Simulation summary

Task: estimate the PBE result for LiMnO₂ (lithium manganese(III) oxide) [P2/c] (shear strain of +1.5% between the [001] and [010] directions) (remark: doubtful: the differences between the cells may be largely numerical noise or rounding).
Answer: hole effective mass (harmonic mean over directions) 0.857 m_e